First-principles data

We ran r2SCAN+rVV10 on a surface Ga atom (bonded to 3 N, and to C of the adsorbate; 0.1 Å above the adsorbate-free surface's top heavy atom) beside intact adsorbed CO on bare GaN(10-10) (coverage 1.01 per nm²) and found that its shortest bond length Ga-N is 1.94 Å, its longest bond length Ga-N is 2.23 Å and its bond length Ga-C (to the adsorbate) is 2.00 Å.